crystal & system & method & remark & result \\
\hline
bare (100) face of TiN & reaction Mo(CO)6 → Mo(CO)5* + CO* at a full inhibitor layer of iodoethane (bound by EtI → C2H5* + I*; 1.7 per nm²), less one molecule per cell,, 1.78 nm² surface unit cell, gas-phase pressure of 10 Pa & transition-state theory on r2SCAN+rVV10 & not checked against measurements; from a constrained structure, not a true saddle; its electronic state is in doubt; the product can fall back, so it assumes a further step that takes 1 s; with estimated vibrations & log10 of net reaction events per site per second at 150 °C, disregarding competing reactions -3.3; log10 of net reaction events per site per second at 250 °C, disregarding competing reactions -3.5; log10 of net reaction events per site per second at 350 °C, disregarding competing reactions -5.3 \\
amorphous SiO2 film surface with an areal OH density of 4.1/nm² & reaction O-H* + Ru(EtCp)2 → O-Ru(EtCp)* + EtCpH (Ru(EtCp)2 = bis(ethylcyclopentadienyl)ruthenium) at a full inhibitor layer of 1,3-dimethylimidazol-2-ylidene (bound by IMe + H* → C5H9N2*; 0.7 per nm²), 1.45 nm² surface unit cell, gas-phase pressure of 10 Pa & transition-state theory on r2SCAN+rVV10 & not checked against measurements; one patch of a glass that a learned potential made; the product can fall back, so it assumes a further step that takes 1 s; the slab has a lower form; with estimated vibrations & log10 of net reaction events per site per second at 250 °C, disregarding competing reactions -14.7; log10 of net reaction events per site per second at 350 °C, disregarding competing reactions -12.1 \\